Computed values

| compound | space group | case | theory | remark | result |
|---|---|---|---|---|---|
| Al2Me6 adsorbed on α-cristobalite SiO2(101) with 4.9 single silanols per nm² | - | coverage 0.61 per nm², intact | r2SCAN+rVV10 | partly dissociated, with a bond stretched by over 18% | shortest bond from adsorbate Al to surface O 1.96 Å; largest change in Al-C bond length on adsorption 2.937 Å |
| hydroxyl-covered monoclinic ZrO$_{2}$($\bar{1}$11) with 4.5 bridged OH groups per nm² | - | cell's unreacted O-H bonds (1, held in place) around the step O-H* + HfCl4 → O-HfCl3* + HCl, computational cell 1.3 nm² in area | PBEsol Born charges | not checked against measurements; rough, from few k-points | summed infrared intensity of their stretches (before the step, field normal to the surface) 3 km/mol |
| monoclinic HfO2 | P21/c | C on O's site next to Sr on Hf's site, charge +4, at a 3-fold site of O, C1 symmetry, local vibrational mode: the highest of 4, mainly a stretch of O-C | r²SCAN | its lab check passed, but had no case like this | isotope shift of the harmonic wavenumber (¹³C in place of ¹²C at the defect's C) -43.0 cm-1; isotope shift of the harmonic wavenumber (¹⁸O in place of ¹⁶O at an O 1.28 Å from the defect's C) -13.2 cm-1 |
| 4H-carborundum | - | Va$_{C}$-Mg$_{Si}$ complex, h site of C, k site of Si, net magnetization 1 μB in the -1 charge state and 0 μB in the -2 charge state, -1 charge state in a metastable structure | r²SCAN | such values missed their lab check | relaxation energy (charge -1, from the geometry of charge -2) 0.45 eV; Huang Rhys factor (charge -1, from the geometry of charge -2) 9.2; effective phonon energy (charge -1, along the -1/-2 configuration coordinate) 42 meV; relaxation energy (charge -2, from the geometry of charge -1) 0.37 eV; Huang Rhys factor (charge -2, from the geometry of charge -1) 7.5; effective phonon energy (charge -2, along the -1/-2 configuration coordinate) 41 meV |
| Ta single atom on pristine 1T-phase HfSe$_{2}$ monolayer, free-standing | - | adatom at its adsorption site, supercell with 48 sheet atoms | HSE06+rVV10 on r2SCAN+rVV10 geometries | - | highest filled level relative to the vacuum (on the atom's side) -5.28 eV; lowest empty level relative to the vacuum (on the atom's side) -4.70 eV |
| K–Hg pair (neutral atoms, isolated) | - | lowest-lying state found, measured from the free-atom dissociation limit | scalar-relativistic CCSD(T) | not checked against measurements | interaction energy (1 Å apart) 170.2 eV; interaction energy (1.1 Å apart) 113.2 eV; interaction energy (1.2 Å apart) 76.78 eV; interaction energy (1.3 Å apart) 52.85 eV; interaction energy (1.4 Å apart) 36.88 eV; interaction energy (1.5 Å apart) 26.12 eV |
| amorphous ternary oxide containing gallium and zinc in a mole ratio of 5 to 1 | - | O atom (bonded to 2 Ga and 1 Zn; 3.13 Å from the defect) at interstitial H (charge -1; as H on metal; nearest metals Ga at 1.5 Å, Ga at 2.0 Å, Ga at 3.2 Å, Zn at 3.3 Å and Ga at 3.6 Å) | r²SCAN | such values missed their lab check; a learned potential made the glass; usually not the lowest form at this charge; includes a lasting rearrangement of the glass | quadrupole coupling C_Q of ¹⁷O 4.71 MHz; field-gradient asymmetry η 0.63 |
| amorphous InGaZnO$_{4}$ quenched at 270 K/ps | - | Zn atom (neighbours O at 1.91, 1.91, 1.97 and 2.05 Å; nearest metal In at 2.93 Å), defect-free, melt-quenched sample 4 | LAK ΔSCF on r2SCAN geometries | not checked against measurements; a learned potential made the glass | core-level Zn 2p binding-energy shift (relative to its element's mean in the defect-free film) -0.17 eV |
| diamond cubic elemental silicon | - | In$_{Si}$-Ga$_{Si}$ complex, charge -1, spin 1/2, about C3v symmetry, nucleus: Si with 4 Si at 2.34 to 2.36 Å, 6.19 Å from the atom with the most spin, mean of 3 alike | HSE | - | net spin on the atom (in its Voronoi cell) 0.024 electrons; net s spin on the atom (in its PAW sphere) 0.002 electrons; net p spin on the atom (in its PAW sphere) 0.008 electrons; net d spin on the atom (in its PAW sphere) 0.001 electrons |
| Σ33(554) symmetric tilt grain boundary with a [1$\bar{1}$0] tilt axis in BCC W | - | - | RPBE | not checked against measurements | work of separation 4.36 J/m² |
| the gas-phase dissociative ionization e⁻ + C2F5COF → CF2CF2CFO + F⁺ + 2 e⁻ | - | parent molecule: pentafluoropropionyl fluoride | PBE0-D3(BJ)//ωB97X-D3(BJ) | - | thermochemical threshold energy at 0 K 22.55 eV |
| clean Mo(110) | - | MoCl5 adsorbed on a full inhibitor layer of bis(dimethylamino)dimethylsilane (bound by SiMe2(NMe2)2 → SiC6H17N2* + ½ H2; 2.0 per nm²), less one molecule per cell,, 1.54 nm² of surface per supercell | transition-state theory on optB88-vdW//r2SCAN+rVV10 | not checked against measurements; its electronic state is in doubt; the inhibitors move aside, over an unknown barrier; with estimated vibrations | Arrhenius activation energy of molecular desorption (400 °C) 6.24 eV; log10 of the rate constant of molecular desorption in s⁻¹ (250 °C) -42.1; log10 of the rate constant of molecular desorption in s⁻¹ (400 °C) -28.6; log10 of the rate constant of molecular desorption in s⁻¹ (550 °C) -20.1 |
| rutile TiO2 with 1 Zr for Ti in 16 formula units | - | stress-free, space group Fmmm | HSE06 on r2SCAN+rVV10 geometries | not checked against measurements; its symmetry isn't settled | computed band gap 3.41 eV |
| iridium | Fm$\bar{3}$m | tensile axis ∥ [111], all other σ$_{ij}$ = 0 | r²SCAN | past the first instability in r2SCAN | shortest Ir-Ir distance (among the unstrained crystal's neighbours, at the highest stress) 2.65 Å; longest Ir-Ir distance (among the unstrained crystal's neighbours, at the highest stress) 3.02 Å |
| titanium trialuminide | I4/mmm | randomly placed Al atoms on Ti sites, 12.0 point defects per 100 sites of the D0₂₂ lattice, corresponding to 48% of the titanium sites | LDA on PBEsol geometries | a cell changed shape, which a film might not allow | density of states at the Fermi level 0.44 states/(eV atom) |
| RhZn13 | C2/m | r2SCAN structure, axes c < b < a | r2SCAN + spin-orbit coupling + Boltzmann transport with a constant mean free path | not checked against measurements | transverse orbital magnetoresistance Δρ/ρ (averaged over three axes, with field times mean free path at 100 T nm) 2.7 %; transverse orbital magnetoresistance Δρ/ρ (averaged over three axes, with field times mean free path at 1000 T nm) 52 %; longitudinal orbital magnetoresistance Δρ/ρ (averaged over three axes, with field times mean free path at 100 T nm) 1.2 %; longitudinal orbital magnetoresistance Δρ/ρ (averaged over three axes, with field times mean free path at 1000 T nm) 23 % |
| single Cu adatom on Ru(0001) with 0.25 ML Ge substituted into the top layer | - | - | GGA-PBEsol | the added element's arrangement is assumed | distance to the nearest Ge atom (at the easiest hop's saddle) 2.36 Å; height above the clean surface's outermost atom (at the easiest hop's saddle) 1.68 Å; Bader charge (at the easiest hop's saddle) 0.04 e; magnitude of its Hirshfeld spin moment (at the easiest hop's saddle) 0.00 μB |
| gas-phase ligand exchange between MoO$_{2}$I$_{2}$ and Al(CH$_{3}$)$_{3}$ to form MoO$_{2}$(CH$_{3}$)I and Al(CH$_{3}$)$_{2}$I | - | - | PBE0-D3(BJ)//ωB97X-D3(BJ) | not checked against measurements | reaction enthalpy at 298 K -34.7 kJ/mol |
| non-crystalline In–Ga–Zn oxide with [In]:[Ga]:[Zn] = 5:1:3 | - | O atom (bonded to 1 In and 2 Ga; 2.95 Å from the defect) at an O vacancy (charge 0; the missing O was bonded to 2 In, 1 Ga and 1 Zn; nearest metals Ga at 1.8 Å, In at 2.1 Å, In at 2.1 Å, Zn at 2.5 Å and Ga at 3.5 Å) | r²SCAN | such values missed their lab check; a learned potential made the glass | quadrupole coupling C_Q of ¹⁷O 5.55 MHz; field-gradient asymmetry η 0.53 |
| free-standing (001) slab of polar orthorhombic (Pca21) Hf$_{0.5}$Zr$_{0.5}$O$_{2}$ with 6 cation layers | - | polar c axis, alternating Hf and Zr planes, 1×2 supercell, 3 F⁻ adsorbed on the positive surface and 3 O replaced by F on the negative surface per 53 Å² cell | LDA on r2SCAN+rVV10 geometries | not checked against measurements | energy of the crystal that it was cut from relative to the bulk monoclinic (P21/c) phase 43.9 meV per cation |
| model native oxide of W: a-WO$_{3}$, 4.1 OH nm⁻² | - | reaction Ru(EtCp)2 → C14H17Ru* + H* (by C-H scission; Ru(EtCp)2 = bis(ethylcyclopentadienyl)ruthenium), 1.46 nm² of surface per supercell | r2SCAN+rVV10 | an unconfirmed saddle; one patch of a glass that a learned potential made | Bader charge of the reacting W atom at the transition state 2.96 e; Bader charge of the reacting O atom at the transition state -0.95 e; Bader charge of the reacting C atom at the transition state -0.38 e; Bader charge of the reacting H atom at the transition state 0.30 e |
| an isolated pair of neutral B and Lu atoms | - | lowest electronic state found, positive if the Lu end is positive | scalar-relativistic r2SCAN | - | dipole moment (0.45 Å apart) 0.56 D; dipole moment (0.5 Å apart) 0.71 D; dipole moment (0.6 Å apart) 1.33 D; dipole moment (0.7 Å apart) 2.19 D; dipole moment (0.8 Å apart) 3.02 D; dipole moment (0.9 Å apart) 3.76 D |
| bare Cu(111) versus hydroxylated monoclinic ZrO2(-111), with 4.5 bridging OH per nm² | - | initial uptake of tetrakis(tert-butoxo)hafnium with no inhibitor, precursor at 10 Pa | transition-state theory on optB88-vdW//r2SCAN+rVV10 (no better than guessing on published processes) | r2SCAN+rVV10 missed its lab check on sticking probabilities; first steps on ideal surfaces, not a film's selectivity; the limits are for a further step that takes 1 s or no time; this approach missed its lab check on selectivity | lower limit of log10 of the uptake rate on Cu(111) over that on ZrO2 (250 °C) -4.0; lower limit of log10 of the uptake rate on Cu(111) over that on ZrO2 (350 °C) -6.5; upper limit of log10 of the uptake rate on Cu(111) over that on ZrO2 (250 °C) -1.0; upper limit of log10 of the uptake rate on Cu(111) over that on ZrO2 (350 °C) -2.1 |
| Rh(C2H4)2(acac) adsorbed on Rh(111) precovered with 15.9 Si per nm² | - | 1.57 nm² cell, acac: acetylacetonate | rev-vdW-DF2 | - | net Bader charge on the adsorbate 0.02 e; work function change on adsorption -0.48 eV; highest harmonic wavenumber of the adsorbate 3113 cm-1 |